Simulation summary

Ca₃Zr₃WN₈ in R3̄m, #166 / r2SCAN / principal EFG component V_zz at the Ca site: -2.97 ×10²¹ V/m² / calcium electric field gradient (EFG) asymmetry parameter: 0.03 / Ca quadrupolar coupling constant C_Q (absolute value): 2.93 MHz / highest NQR transition frequency for Ca: 0.627 MHz / principal EFG component V_zz at the Zr site: 4.81 ×10²¹ V/m² / zirconium electric field gradient (EFG) asymmetry parameter: 0.62
Rb₂SnTe₂ in Cmc2₁, #36 / r²SCAN+rVV10 / principal EFG component V_zz at the Sn site: -15.9 ×10²¹ V/m² / tin electric field gradient (EFG) asymmetry parameter: 0.23